Simulation summary

orthorhombic CdSiPSb [#24] by WC => directionally averaged hole effective mass (harmonic mean) 0.168 m_0
tetragonal SnNa2MgTe4 [#82], keeping the MgAg2SnTe4 lattice by SevenNet-l3i5 (machine-learned potential) => min. optical phonon freq. at Γ (imag. as negative) -31.48 cm^-1
tetragonal AgNi2Cr [#123], under 5 GPa by MACE-MPA-0 (machine-learned potential) (remark: without LO-TO splitting) => highest optical phonon frequency at Γ 272 cm^-1
rhombohedral IrBaAs2 [#166] by r²SCAN+SOC => calculated band gap E_g 0.0 eV